Formula; Symmetry; System; Method; Average DOS within approximately ±0.4 eV of the Fermi level [states/eV per atom]
In5GaP2Sb4; Cm; neutral Cu interstitial, 24-atom cell; vdW-DF3-opt2; 0.155